Calculated properties

crystal  space group  system  theory  total spin-up minus spin-down population of the B atoms [electrons]  total spin-up minus spin-down population of the C atoms [electrons]  total spin-up minus spin-down population of the Cl atoms [electrons]  total spin-up minus spin-down population of the Si atoms [electrons]
4H-SiC  P63mc  B on Si's site next to Cl on C's site, 4H polytype, charge -1, spin 1/2, on the hexagonal site of C and the quasi-cubic site of Si, about C1 symmetry  r²SCAN on HSE06 geometries  0.00  0.30  0.02  0.68